First-principles data

HSE06 ΔSCF on r2SCAN+rVV10 geometries predicts that an O atom (in C2F3O2; bonded to C; accepting an H bond from O) of the adsorbed product of the step OH* + CF3COOH → O2CCF3* + H2O on α-cristobalite SiO2(101) with 4.9 single silanols per nm² (coverage 0.61 per nm²) (remark: its lab check passed, but had no case like this; the product may have lower forms) has an O 1s binding energy (referenced to the vacuum level of the adsorbate-free surface, calibrated to one measured line) of 538.66 eV and an EB(O 1s) − EB(substrate O 1s) of 0.71 eV.